First-principles data

| compound | symmetry | system | functional | result |
|---|---|---|---|---|
| NiZnTe | P4/nmm, No. 129 | - | HSE06 hybrid DFT | average DOS within approximately ±0.2 eV of the Fermi level 0.102 states/eV per atom; polycrystalline shear modulus in the Voigt-Reuss-Hill approximation 26.60 GPa; Hill-averaged Young's modulus 72.60 GPa; single-crystal elastic constant C11 144.9 GPa; single-crystal elastic constant C12 53.48 GPa; single-crystal elastic constant C13 61.37 GPa |
| BaIr2Ni | R-3m | - | MS-B86bl | average DOS within approximately ±0.2 eV of the Fermi level 0.732 states/eV per atom; average band velocity magnitude at EF 1.212 10⁵ m/s |
| Ta5Sn | Cmmm, No. 65 | - | r2SCAN meta-GGA | average DOS within approximately ±0.2 eV of the Fermi level 0.626 states/eV per atom |
| tin telluride (SnTe) | Pnma, No. 62 | at 4 gigapascals | r2SCAN+rVV10 | average DOS within approximately ±0.2 eV of the Fermi level 0.049 states/eV per atom |
| YCuGa5 | P4/mmm, No. 123 | - | DFT (PBEsol) | average DOS within approximately ±0.2 eV of the Fermi level 0.386 states/eV per atom |
| AgAl | I41/amd | - | DFT-LDA | average DOS within approximately ±0.2 eV of the Fermi level 0.364 states/eV per atom |
| La2PtCu | Amm2, No. 38 | - | r2SCAN meta-GGA | average DOS within approximately ±0.2 eV of the Fermi level 0.889 states/eV per atom; average band velocity magnitude at EF 3.860 10⁵ m/s |
| HfNiAg | I4mm, No. 107 | - | HSE12s | average DOS within approximately ±0.2 eV of the Fermi level 0.274 states/eV per atom; average band velocity magnitude at EF 6.427 10⁵ m/s |
| Y2TaNbSi2 | P-4m2 | - | r2SCAN meta-GGA | average DOS within approximately ±0.2 eV of the Fermi level 0.962 states/eV per atom; unscreened plasma energy averaged over polarisation directions 3.115 eV; ωp (basal plane) 3.026 eV; c-axis Drude plasma frequency 3.286 eV; (ρλ)_avg over directions 14.42 10⁻¹⁶ Ω m²; in-plane ρ0 × λ (⊥ c) 14.85 10⁻¹⁶ Ω m² |
| MgCu2Zn | Fm-3m, No. 225 | lattice fixed to that of MgAg2Zn | DFT (PBEsol) | average DOS within approximately ±0.2 eV of the Fermi level 0.295 states/eV per atom; average band velocity magnitude at EF 11.82 10⁵ m/s; polycrystalline shear modulus in the Voigt-Reuss-Hill approximation 9.49 GPa; Hill-averaged Young's modulus 26.22 GPa; single-crystal elastic constant C11 44.62 GPa; single-crystal elastic constant C12 33.18 GPa |
| CaAg4P2 | Cmmm, No. 65 | at 10 gigapascals | HISS | average DOS within approximately ±0.2 eV of the Fermi level 0.161 states/eV per atom |
| YMgAl4 | F-43m, No. 216 | - | r2SCAN+D3(BJ) | average DOS within approximately ±0.2 eV of the Fermi level 0.635 states/eV per atom |
| PrAuGe | P6_3mc, No. 186 | - | HSE06 hybrid DFT | average DOS within approximately ±0.2 eV of the Fermi level 0.147 states/eV per atom; electron spin polarization in an energy window around EF 79.12 %; largest single-site spin moment (m_max) 2.008 μ_B |
| MgRuGa | Pmmm | - | HISS | average DOS within approximately ±0.2 eV of the Fermi level 0.287 states/eV per atom; average band velocity magnitude at EF 7.861 10⁵ m/s; polycrystalline shear modulus in the Voigt-Reuss-Hill approximation 60.29 GPa; Hill-averaged Young's modulus 153.9 GPa; Poisson's ratio (Hill) 0.277; longitudinal sound speed in the polycrystalline material 5.660 km/s |
| gallium phosphide (GaP) | Fm-3m, No. 225 | lattice fixed to that of InP | HSE12s | average DOS within approximately ±0.2 eV of the Fermi level 0.546 states/eV per atom; average band velocity magnitude at EF 8.959 10⁵ m/s |
| Nb6NiPt | Pm-3 | - | r2SCAN meta-GGA | average DOS within approximately ±0.2 eV of the Fermi level 1.100 states/eV per atom |